{"formula": "B1 magnesium oxide", "case": "interstitial P, net charge +3 e", "xc": "HSE06 hybrid DFT", "nearest-neighbor P–O distance (3 O atoms) [angstrom]": 1.61, "P–O stretching force constant for the 3 nearest O neighbors [eV/Å²]": 22.8, "d_NN(P–Mg) [angstrom]": 2.17, "P–Mg stretching force constant for the nearest Mg atom [eV/Å²]": 19.2}